Simulation summary

the gas-phase reaction Si(NMe2)3 → Si(NMe2)2 + NMe2; ωB97M(2)//PBE0-D3(BJ) (remark: not checked against measurements); bond dissociation enthalpy (BDE) at 298 K 189.7 kJ/mol
gas-phase reaction ZrMe2 → ZrMe + Me; ωB97M(2)//PBE0-D3(BJ) (remark: not checked against measurements; a ground state's spin is unsure); bond dissociation enthalpy (BDE) at 298 K 291.3 kJ/mol
gas-phase reaction FeCp2 → FeCp + Cp; r²SCAN-D4//PBE0-D3(BJ) (remark: not checked against measurements; a ground state's spin is unsure); bond dissociation enthalpy (BDE) at 298 K 447.5 kJ/mol
the gas-phase reaction GePh4 → GePh3 + Ph; r²SCAN-D4//PBE0-D3(BJ) (remark: not checked against measurements); bond dissociation enthalpy (BDE) at 298 K 340.1 kJ/mol
gas-phase reaction Sb(NMe2) → Sb + NMe2; PBE0-D3(BJ) (remark: not checked against measurements; a ground state's spin is unsure); bond dissociation enthalpy (BDE) at 298 K 183.2 kJ/mol; ΔS(298 K, 1 bar) for the reaction 119 J/(mol K)
gas-phase reaction Ta(NtBu)Cl3 → Ta(NtBu)Cl2 + Cl; ωB97M-V//PBE0-D3(BJ); bond dissociation enthalpy (BDE) at 298 K 472.4 kJ/mol; Gibbs free energy of reaction at 298 K and 1 bar 425 kJ/mol; Gibbs free energy of reaction at 500 K and 1 bar 392 kJ/mol; Gibbs free energy of reaction at 700 K and 1 bar 359 kJ/mol
gas-phase reaction WCl4(OiPr)2 → WCl3(OiPr)2 + Cl; r²SCAN-D4//PBE0-D3(BJ) (remark: the functionals disagree widely); bond dissociation enthalpy (BDE) at 298 K 287.4 kJ/mol
gas-phase reaction RuCl → Ru + Cl; CCSD(T)//PBE0-D3(BJ) (remark: not checked against measurements; spin-orbit coupling is treated only roughly; the program warned about an electronic state); bond dissociation enthalpy (BDE) at 298 K 333.6 kJ/mol